When FeCl3 (iron(III) chloride) in C2/m is calculated with r²SCAN+rVV10, the highest magnetic moment on any atom is 3.78 μ_B, the magnetisation μ0M is 0.00 T and the FM stabilisation energy against the most favourable competing order is -15 meV per magnetic atom. As measured, FeCl3 (rhombohedral) has an ordered moment of 4.3 μB (for Fe, neutron diffraction).
When hexagonal GST-225 in P-3m1 is calculated with HSE06 hybrid DFT, the computed band gap is 0.0 eV. In the lab, it shows an optical gap of 0.5 eV (hexagonal).